According to GGA-PBEsol, zinc metasilicate (space group Imm2) (+1.2% (100) biaxial strain) has an average electron effective mass of 0.32 m₀.

At the mBJ level, MgSc2HfO6 (space group P-3m1) shows an average electron effective mass of 1.11 m₀.

At the GGA-PBE level, marcasite-type ruthenium diarsenide (+3% (001) biaxial strain) shows an average electron effective mass of 0.70 m₀.

At the GGA-PBE level, ordered LiTa0.5Nb0.5O3 (space group R3) (-1% (0001) biaxial strain) (remark: doubtful) shows an average electron effective mass of 1.43 m₀.

At the optB86b-vdW level, InCu7O4 (space group C2/m) shows an average electron effective mass of 0.24 m₀.

At the GGA-PBE level, BaCdSn2O6 (space group R3) shows an average electron effective mass of 0.21 m₀.

At the rev-vdW-DF2 level, CdSnO2 (space group P4/nmm) (at 1 GPa) shows an average electron effective mass of 0.57 m₀.

According to GGA-PBEsol, Si2As2O (space group Cmc21) (-0.75% biaxial strain in the (100) plane) has an average electron effective mass of 0.37 m₀.

According to GGA-PBE, Zn6S5Te (space group Cm) (-2% uniaxial strain along [100]) has an average electron effective mass of 0.15 m₀.

At the revPBE level, LaGe2TaO8 (space group I-4m2) shows an average electron effective mass of 0.42 m₀.

At the revPBE level, a sheet of ordered AlSe0.5S0.5 (+3% in-plane biaxial strain) shows an average electron effective mass of 0.47 m₀.

At the DFT-LDA level, ordered Mg0.4Hg0.6O (space group Imm2) (remark: doubtful: the gap is so narrow that the bands may be inverted) shows an average electron effective mass of 0.26 m₀.

According to SCAN, calcium orthostannate (space group Pbam) has an average electron effective mass of 0.38 m₀.

According to GGA-PBE, TiSnPt2S8 (space group C2/m) (+2.4% (001) biaxial strain) has an average electron effective mass of 0.43 m₀.

According to r2SCAN+D3(BJ), WMoS2Se2 (space group Pm) (+1.5% biaxial strain in the (001) plane) (remark: doubtful) has an average electron effective mass of 0.57 m₀.

According to GLLB-SC, In2AlN3 (space group Cmc2_1) has an average electron effective mass of 0.16 m₀.

According to rSCAN, SnSi2CO8 (space group C2) has an average electron effective mass of 0.65 m₀.

At the MS2 level, a sheet of GeSn2S3Se3 shows an average electron effective mass of 0.33 m₀.

According to GGA-PBEsol, AgCuCl2 (space group P3m1) (remark: doubtful: the gap is so narrow that the bands may be inverted) has an average electron effective mass of 0.17 m₀.

According to GGA-PBEsol, cesium hexafluoroarsenate (space group R-3) has an average electron effective mass of 0.93 m₀.

According to GGA-PBEsol, Ce3ZrO8 (space group C2/m) (+1.5% biaxial strain in the (100) plane, other dimensions held) (remark: doubtful) has an average electron effective mass of 6.29 m₀.

At the PBE+D3(BJ) level, Ca2Mg2OF6 (space group Pmmn) (+2% biaxial strain in the (001) plane, other dimensions held) shows an average electron effective mass of 0.50 m₀.

At the DFT-LDA level, AgTaO3 (space group R-3c) (+3% uniaxial strain along [1-100]) (remark: doubtful) shows an average electron effective mass of 0.44 m₀.

According to DFT-LDA, Cu2AlGaO4 (space group Imm2) (+0.5% biaxial strain in the (001) plane) has an average electron effective mass of 0.53 m₀.

According to GGA-PBEsol, Zn5S4Te (space group I-4m2) (+1.5% biaxial strain in the (001) plane, other dimensions held) has an average electron effective mass of 0.14 m₀.

According to revTPSS, ordered YIn1.5Al0.5N3 (space group Cm) (in the Y2Sc3AlN6 lattice) has an average electron effective mass of 0.10 m₀.

According to DFT-LDA, MgZnGe2O6 (space group R3) has an average electron effective mass of 0.30 m₀.

According to r²SCAN, cuprous chromite (space group C2/m) (ε = +2.4% along [001], all other strain components zero) has an average electron effective mass of 0.85 m₀.

At the SCAN level, In5GaP6 (space group P3m1) (-0.75% uniaxial strain along [0001]) shows an average electron effective mass of 0.11 m₀.

At the r2SCAN+rVV10 level, ordered W0.25Mo0.75Se0.25Te1.75 (space group P3m1) (+0.75% (0001) biaxial strain) shows an average electron effective mass of 0.47 m₀.

According to DFT-LDA, bismuth(III) selenide (space group Pnma) (-3% (010) biaxial strain) has an average electron effective mass of 0.28 m₀. Experiment gives unstrained Bi2Se3 (R-3m) an electron mass of 0.16 m_e (density-of-states, from transport, extrapolated to band edge).

At the GGA-PBE level, B2NP (space group P3m1) (remark: doubtful: the gap is so narrow that the bands may be inverted) shows an average electron effective mass of 0.42 m₀.